Formula, Symmetry, Method, Im ε_inter at ħω = 0.5 eV, Im ε_inter at ħω = 0.75 eV, Im ε_inter at ħω = 1 eV, Im ε_inter at ħω = 1.25 eV, Im ε_inter at ħω = 1.5 eV, Im ε_inter at ħω = 2 eV
Sc5Mg2Ni2Pd, "P4/mbm, tetragonal", r²SCAN, 88, 64, 37, 24, 21, 13